La2Ni3RuSi4 (space group P-4m2) | DFT (r2SCAN) (remark: metallic, and in good metals electrons carry most of the heat) | bulk over shear modulus: 1.70 | longitudinal sound speed: 5.94 km/s | transverse sound speed: 3.41 km/s | mean sound speed: 3.78 km/s | Debye temperature: 444 K | minimum lattice thermal conductivity: 1.1 W/(m K)
orthorhombic Y3MgIr2PdZn2 (space group Amm2, No. 38) | DFT (r2SCAN) (remark: metallic, and in good metals electrons carry most of the heat) | bulk over shear modulus: 2.98 | longitudinal sound speed: 4.19 km/s | transverse sound speed: 2.02 km/s | mean sound speed: 2.27 km/s | Debye temperature: 251 K | minimum lattice thermal conductivity: 0.63 W/(m K)
monoclinic ZnCrSnF6 (space group Cc, No. 9) | r2SCAN+U | bulk over shear modulus: 2.33 | longitudinal sound speed: 3.08 km/s | transverse sound speed: 1.61 km/s | mean sound speed: 1.80 km/s | Debye temperature: 215 K | minimum lattice thermal conductivity: 0.57 W/(m K)
Ru3IrO8 (space group Immm) | DFT (r2SCAN) | bulk over shear modulus: 2.46 | longitudinal sound speed: 7.05 km/s | transverse sound speed: 3.62 km/s | mean sound speed: 4.06 km/s | Debye temperature: 551 K | minimum lattice thermal conductivity: 1.7 W/(m K)